Simulation summary

1. Na4HgP2 (#166), +1.5% strain applied along the [0001] axis: PBEsol (remark: doubtful) mean clamped-ion dielectric constant 6.077, zero-frequency electronic refractive index (directional average) 2.465